We ran r2SCAN on the (01-12) face of N2Sn3Sr9 (space group P-3m1) and found that its surface energy is 0.67 J/m². When the (105) face of La2O4Pt (space group I4/mmm) is calculated with r2SCAN, the surface energy is 0.87 J/m².